Calculated properties

PBE predicts that CoMnTl2I6 (P-3m1) has a total magnetic moment per atom of 0.73 μB per atom.